| compound | symmetry | system | method | VBM depth below vacuum [eV] |
|---|---|---|---|---|
| Ge₂Sb₂Se₅ | P3̄m1, trigonal | free-standing 2D crystal, 1-layer | rev-vdW-DF2 | 5.48 |
| MgZnO2 | P-6m2 | (11-20) surface, 3.5 Å film | DFT-PBEsol | 4.87 |